HSE06+BSE run on Al2 Cl2 S1 Se1 (P-1) finished: E_b (lowest direct exciton) = 0.813 eV, n(589 nm) with excitonic effects = 2.066
HSE03 run on Co2 N1 Zn2 (P4/mmm) finished: total magnetic moment per atom = 0.41 μB per atom
OFR2 run on Al2 Au1 Zr1 (P4/mmm), lattice parameters set to ZrAuGa2 values finished: density of states within about 0.2 eV of the Fermi energy = 0.396 states/eV per atom, average v_F = 6.086 10⁵ m/s
hybrid DFT (HSE06) run on Al4 As1 N1 P2 (R3m) finished: calculated lowest direct bandgap = 0.479 eV, orientationally averaged effective hole mass (harmonic average) = 0.331 m0
DFT (r2SCAN) run on Cu1 Hg2 In1 S4 (Cm) finished: frequency of the lowest Γ-point optical mode (negative values denote imaginary frequencies) = 25.71 cm⁻¹
DFT (LDA) run on S4 W1 Zr1 (Cm) finished: atomic volume = 18.3 Å^3/atom
DFT (r2SCAN) run on Cd2Zn2S3Se (Cmm2), +3.6% uniaxial strain along [010] finished: lattice constant a = 7.990 Å, cell length b = 8.323 Å, cell length c = 5.624 Å, ρ = 4.713 g/cm3, nearest-neighbor distance averaged over all atoms = 2.427 Å, shortest Zn nearest-neighbour distance = 2.366 Å
DFT (PBEsol) run on Ag1 Ba2 (R-3m) finished: ρ_0λ averaged over transport directions = 22.69 10⁻¹⁶ Ω m², ρλ perpendicular to the c-axis = 23.14 10⁻¹⁶ Ω m², bulk resistivity × MFP, c direction = 21.83 10⁻¹⁶ Ω m², Poisson's ratio (Hill) = 0.311, polycrystalline longitudinal sound velocity = 2.000 km/s, speed of sound (shear waves, polycrystal) = 1.047 km/s
DFT (PBEsol) run on ScZrTi2Bi2 (I4mm) finished: atomic volume = 21.3 Å^3/atom
MGGAC run on Ba2CeRuO6 (Fm-3m) finished: density of states within about 0.2 eV of the Fermi energy = 0.411 states/eV per atom, spin polarization near the Fermi level = -99.99 %, largest local spin magnetic moment μ_spin = 1.546 μ_B
DFT (PBEsol) run on Au2Ag3 (R-3m) finished: density of states within about 0.2 eV of the Fermi energy = 0.271 states/eV per atom, Hill shear modulus = 33.75 GPa, E_Hill = 93.85 GPa, stiffness matrix element C11 = 205.7 GPa, stiffness matrix element C12 = 123.8 GPa, stiffness matrix element C13 = 104.2 GPa
DFT (PBEsol) run on Ir1 Ni2 Pd1 Si2 (P4mm) finished: frequency of the lowest Γ-point optical mode (negative values denote imaginary frequencies) = 115.7 cm⁻¹